NiAgK2F6 (Fm-3m); DFT (PBE); magnetic moment: 0.10 μB per atom
Ge3Si (P63mc), -2.4% biaxial strain in the (0001) plane, other dimensions held; MACE-MPA-0 (machine-learned potential); lowest optical phonon at the zone centre (negative if imaginary): 57.26 cm⁻¹
MoS2, freestanding sheet; DFT (PBE); lowest optical phonon at the zone centre (negative if imaginary): 275.3 cm⁻¹
ordered Mg0.75Hg0.25 (Pm-3m), keeping the Mg3In lattice; DFT (PBEsol); mean distance to the nearest neighbour: 3.148 Å; mean distance from the Hg site to its 12 nearest neighbours: 3.148 Å